Calculations on the recoil ejection of SiCl from the surface of Si(111), with one H on each top Si atom, then modified (H replaced by Cl: 7.8 per nm²) (kick along the outward normal to the group SiCl as a whole, which has 3 Si-Si bonds to the surface and whose Si lies 2.06 Å below the highest atom, 1.15 nm² cell at 0 K) with r2SCAN molecular dynamics (remark: this method missed its lab check on differences between elements' cohesive energies; the threshold for a recoil of one of its atoms alone could be quite different) yield a recoil energy at the ejection threshold of 8.32 eV and a threshold recoil energy normalized to the frozen-atom removal energy of 1.35.